crystal  case  theory  remark  result
glassy Ga₂O₃  O atom (bonded to 4 Ga; 2.65 Å from the defect) at interstitial H (charge -1; as H on metal; nearest metals Ga at 1.5 Å, Ga at 2.7 Å, Ga at 2.9 Å, Ga at 3.1 Å and Ga at 3.4 Å)  HSE06 on r²SCAN geometries  such values missed their lab check; a learned potential made the glass; usually not the lowest form at this charge  NQCC C_Q for ¹⁷O 1.75 MHz
Si–O bond cleavage in SiF₃-OAs(OH)₂ (a cluster model of As-doped oxide) by aqueous HF  associative pathway, 3 additional explicit waters, etchant concentration 1 mol/L  ωB97M-V/C-PCM//B3LYP-D4  this method missed its lab check  G(reactant complex) − G(separated reactants) at 25 °C 25.6 kJ mol⁻¹; free energy of TS1 (Si–F formation with H transfer) relative to the isolated reactants at 25 °C 46.5 kJ mol⁻¹; free energy of intermediate 1 (adduct) at 25 °C with respect to the separated reactants -0.8 kJ mol⁻¹; Gibbs free energy change ΔG on going from the separated reactants to the second TS (Si–O bond formation) at 25 °C 28.0 kJ mol⁻¹; Gibbs energy ΔG of the 2nd intermediate (addition complex) relative to the infinitely separated reactants at 25 °C 17.9 kJ mol⁻¹; Gibbs free energy of the third intermediate (adduct) relative to the separated reactants at 25 °C -4.0 kJ mol⁻¹
elemental silicon-I  rhodium interstitial (Rhᵢ), charge 0, spin 1/2, about C2v symmetry, nucleus: Si with 4 Si at 2.36 to 2.39 Å and 1 Rh at 2.73 Å, 2.73 Å from the atom with the most spin, mean of 4 alike  HSE06 hybrid DFT  sensitive to the k-mesh; rough, as it's sensitive to the k-mesh; the isotropic part lacks core polarization  ²⁹Si HFC Axx (principal value of smallest magnitude) -8.32 MHz; ²⁹Si hyperfine parameter A2 (principal values ordered by magnitude) -9.01 MHz; silicon-29 hyperfine interaction along the principal axis of strongest coupling -15.5 MHz
Pca2₁ HfO₂ with 6.25% Gd on cation sites, compensated by vacancies on 1.56% of O sites  biaxially strained (+3%) (111) film, one Hf₃₀Gd₂O₆₃ special quasi-random supercell, monodomain state, direction 1 the long axis and direction 3 the polar axis, with P measured from fluorite  GGA-PBEsol  not checked against measurements  piezoelectric constant e31 -3.94 C/m2; piezoelectric constant e32 -2.60 C/m2; piezoelectric constant e15 -0.61 C/m2; piezoelectric constant e24 0.69 C/m2
bilayer-stepped 4H-SiC(0001):H surface  reaction SiCl2(g) + H* → SiHCl2* (insertion in a surface bond) at a surface C atom at a step's edge, 2.62 nm² surface cell  transition-state theory on r²SCAN+rVV10  not checked against measurements  log10 of the number of barrier crossings per second per free site from the gas at 1 Torr, 1100 °C -3.9; log10 of the number of barrier crossings per second per free site from the gas at 1 Torr, 1350 °C -2.9; log10 of the number of barrier crossings per second per free site from the gas at 1 Torr, 1600 °C -2.1; log10[k(1100 °C)/s⁻¹], starting from the adsorbed state 5.1
BH₂Cl* → BHCl* + H* on Ir(111)  -  optB88-vdW//rev-vdW-DF2  not checked against measurements  surface reaction energy ΔE, each adsorbate in its own cell -0.05 eV
glassy InGaZnO₄  In atom (bonded to 4 O; to 5 O without the defect; 2.52 Å from the defect) at an O vacancy (charge +2; the missing O was bonded to 3 In and 1 Ga; nearest metals Ga at 2.1 Å, In at 2.3 Å, In at 2.4 Å, In at 2.5 Å and Zn at 3.1 Å)  r2SCAN meta-GGA  not checked against measurements; a learned potential made the glass; includes a lasting rearrangement of the glass; without the cell's charged background, about 0.2 eV higher per unit of positive charge; with the core hole its sign may differ  In 1s binding energy shift in the initial-state approximation, relative to the In mean in the pristine film 0.46 eV; change in the atom's initial-state In 1s binding energy on introducing the defect 0.60 eV
SiO₂ with an amorphous structure  one CO2 molecule, at the transition state in the bottleneck of one simulation cell, within a ring of 8 Si and 8 O, centered 2.31 Å from the nearest atom of the unperturbed glass, shortest contact C···O 2.62 Å  r²SCAN+rVV10  a learned potential made the glass  7th highest harmonic frequency from the guest-only partial Hessian 170 cm-1; 8th highest harmonic frequency from the guest-only partial Hessian 140 cm-1